crystal & symmetry & case & method & remark & A_iso(¹⁷⁷Hf) [MHz] & axial part (A∥ − A_iso)/2 of the ¹⁷⁷Hf hyperfine tensor [MHz] \\
\hline
monoclinic HfO2 & P21/c & N on O's site next to Zr on Hf's site, charge +2, spin 1/2, on the O site with 3 Hf at a mean 2.08 Å, about C1 symmetry, nucleus: Hf with 6 O at 2.05 to 2.23 Å and 1 N at 2.24 Å, 2.24 Å from the atom with the most spin & HSE06 & the isotropic part lacks core polarization & -14.9 & -0.79 \\